Simulation summary

With r2SCANh, we obtain for Hf11TiN16 [No. 81] a formation energy from the elements of -1.77 eV per atom.

Calculations on BiMg6RhSn10O30 [Cm] with hybrid DFT (HSE06) yield a formation energy from the elements of -1.81 eV per atom.

Calculations on Ca7Cu16NiO32 [No. 3] with r2SCAN+U yield a formation energy from the elements of -1.37 eV per atom.

With r2SCAN+U, we obtain for NaMn2FeO6 [No. 193] a formation energy from the elements of -1.82 eV per atom.

Calculations on NbGeSb [No. 62] with DFT (r2SCAN) yield a formation energy from the elements of -0.34 eV per atom.

With DFT (r2SCAN), we obtain for Y2Zr5O13 [P-1] a formation energy from the elements of -3.79 eV per atom.

With DFT (r2SCAN), we obtain for Sc2HfTiIr4 [No. 25] a formation energy from the elements of -0.87 eV per atom.

With DFT (r2SCAN), we obtain for Mn3Co4Ge6 [No. 35] a formation energy from the elements of -0.08 eV per atom.

Calculations on InTa3Si6N12 [No. 189] with r2SCAN+rVV10 yield a formation energy from the elements of -1.16 eV per atom.

With DFT (PBEsol), we obtain for TaNi2Be [No. 194] a formation energy from the elements of -0.32 eV per atom.

With r2SCANh, we obtain for germanium arsenide [No. 15] a formation energy from the elements of -0.04 eV per atom.

With DFT (r2SCAN), we obtain for Ga2Ir3Se4 [No. 14] a formation energy from the elements of -0.44 eV per atom.

With DFT (r2SCAN), we obtain for MnFe3N4 [P-4m2] a formation energy from the elements of -0.23 eV per atom.

Calculations on NiP3 [Im-3] with DFT (r2SCAN) yield a formation energy from the elements of -0.33 eV per atom. Experimentally, it has a formation enthalpy of -157.8 kJ/mol, or -0.4089 eV/atom (298 K, relative to white phosphorus).

Calculations on Se8S [No. 5] with r2SCAN+rVV10 yield a formation energy from the elements of 0.01 eV per atom.

Calculations on Hf2Ag2N [No. 164] with DFT (r2SCAN) yield a formation energy from the elements of -0.70 eV per atom.